Computed values

With r²SCAN, we obtain for delta′-NbN in P6_3/mmc, hexagonal a D(E) averaged from about 0.2 eV below to about 0.2 eV above EF of 0.183 states/eV per atom and an average vF of 4.377 10⁵ m/s. With GGA-PBE, we obtain for infinite-layer CaCoO2 in P4/mmm, tetragonal (-2% uniaxial strain along [100]) a D(E) averaged from about 0.2 eV below to about 0.2 eV above EF of 0.750 states/eV per atom, an average vF of 2.718 10⁵ m/s, a spin polarization around the Fermi energy of -72.52 %, a largest local spin magnetic moment μ_spin of 1.617 μ_B, an energy relative to the unstrained structure of 2.643 meV per atom and a uniaxial stress σ (positive in tension) of -3.300 GPa.